First-principles data

Q: What does GAM give for a Pb atom occupying an In lattice site (PbIn) in Co2 Ga1 Hf2 In1 Ir2 (P4̄m2) (sublattice concentration 1/4)?
A: The electronic density of states near the Fermi level (within about 0.4 eV) is 0.416 states/eV per atom, the spin polarization near E_F is 40.23 %, the total spin moment m_s of the cell is 9.085 Bohr magnetons and the largest on-site spin moment is 1.190 Bohr magnetons.

Q: What does PET-OMAD-S (machine-learned potential) give for Cd5 S1 Se4 (I4̄)?
A: The formation enthalpy is -0.58 eV/atom.

Task: estimate the r²SCAN result for a neutral Bi vacancy in a sheet of CaBi2S4 (28-atom cell) (remark: doubtful).
Answer: computed maximum gap around the Fermi energy 0.965 eV

Q: What does LDA give for a Hg atom occupying a Cd lattice site (HgCd) (next to 2 S and 2 Se) in Cd5 S4 Se2 Zn1 (Pmm2) (sublattice concentration 1/20) (remark: doubtful: it includes the strain energy of another functional's geometry)?
A: The substitution energy is 0.75 eV.